crystal & system & experiment & functional & calculated largest energy gap near the Fermi level [eV] & calculated energy of the lowest unoccupied state relative to the highest occupied state [eV] \\
\hline
24R-silicon carbide & Se$_{\mathrm{C}}$ defect (site 7 of 8), 3.12% Se & undoped SiC (24R, R3m): band gap 2.73 eV (indirect, exciton energy gap, free-exciton binding energy not added, low temperature, optical absorption and luminescence) & HSEsol & 0.666 & 0.666 \\